Ag₂Ba₃Ga₉ in Immm, #71 was studied in r2SCAN meta-GGA, where its interband contribution to ε_2 at 3 eV equals 14 and its interband contribution to ε_2 at 5 eV equals 4.9.
Within r2SCAN meta-GGA, CuNi₃Sc₄ in P4/mmm, #123 is found to have an interband contribution to ε_2 at 0.5 eV of 48, an interband contribution to ε_2 at 0.75 eV of 26, an interband contribution to ε_2 at 1 eV of 17, an interband contribution to ε_2 at 1.25 eV of 9.1, an interband contribution to ε_2 at 1.5 eV of 6.2 and an interband contribution to ε_2 at 2 eV of 5.6.
Within r2SCAN meta-GGA, Mg3TiPt2 in Fd-3m is found to have an interband contribution to ε_2 at 0.5 eV of 26, an interband contribution to ε_2 at 0.75 eV of 37, an interband contribution to ε_2 at 1 eV of 31, an interband contribution to ε_2 at 1.25 eV of 42, an interband contribution to ε_2 at 1.5 eV of 38 and an interband contribution to ε_2 at 2 eV of 25.
As₂La₆P₃Sb in C2/m, #12 was studied in r2SCAN+rVV10, where its interband contribution to ε_2 at 3 eV equals 9.0 and its interband contribution to ε_2 at 5 eV equals 7.5.